HSE06 run on zinc-blende GeSi (F-43m), interstitial Na (remark: a lower state may be missing; this method missed its lab check) finished: max. stable charge state q = 1 e, lower limit of the stable charge states = 0.00 e
HSE06 run on hafnium zirconate (P-1, #2), interstitial Ti atom (Ti_i), alloy with an ordered atomic arrangement (remark: a lower state may be missing; a further charge may be stable; this method missed its lab check) finished: max. stable charge state q = 4 e, lower limit of the stable charge states = 0.00 e
HSE06 run on zinc-blende boron nitride, interstitial Ti atom (Ti_i) (remark: a lower state may be missing; this method missed its lab check) finished: max. stable charge state q = 4 e, lower limit of the stable charge states = -1 e
DD-RSH-CAM run on cubic strontium titanium trioxide (Pm-3m, #221), C-for-O substitution (C_O) (remark: a further charge may be stable) finished: max. stable charge state q = 4 e, lower limit of the stable charge states = -2 e
DD-RSH-CAM run on zirconium(IV) oxide (Pca21, #29), C-for-Zr substitution (C_Zr) (remark: the carriers may be the host's own; a charge may not be stable; a further charge may be stable) finished: max. stable charge state q = 4 e
HSE06 run on tetragonal barium metatitanate, Ge-for-Ba substitution (Ge_Ba) (remark: the perfect host is probably unstable at 0 K; a further charge may be stable) finished: max. stable charge state q = 2 e, lower limit of the stable charge states = 0.00 e
DD-RSH-CAM run on gallium aluminum nitride GaAl7N8 (Cm, #8), Bi-for-Ga substitution (Bi_Ga), alloy with an ordered atomic arrangement finished: max. stable charge state q = 2 e, lower limit of the stable charge states = -2 e
r2SCAN with HSE06 band edges run on β-carborundum, Cl-for-C substitution (Cl_C) (remark: a further charge may be stable) finished: max. stable charge state q = 3 e, lower limit of the stable charge states = 0.00 e
dielectric-dependent range-separated hybrid r2SCAN run on O on Sn's site in free-standing monolayer SnO finished: upper limit of the stable charge-state range = 1 e, lower limit of the stable charge-state range = -2 e
r2SCAN with HSE06 band edges run on hexagonal lanthanum sesquioxide, Si-for-O substitution (Si_O), site 2d, coordinated by 4 La and 3 O at 2.60 Å on average (remark: a further charge may be stable) finished: max. stable charge state q = 6 e, lower limit of the stable charge states = -2 e
HSE06 run on aluminium antimonide (F-43m, #216), interstitial O atom (O_i) (remark: a further charge may be stable; a lower state may be missing; this method missed its lab check) finished: max. stable charge state q = 0.00 e, lower limit of the stable charge states = -2 e
r2SCAN+rVV10 with HSE06 band edges run on cubic indium monophosphide (F-43m, #216), Mg-for-In substitution (Mg_In) (remark: this method missed its lab check) finished: max. stable charge state q = 0.00 e, lower limit of the stable charge states = -1 e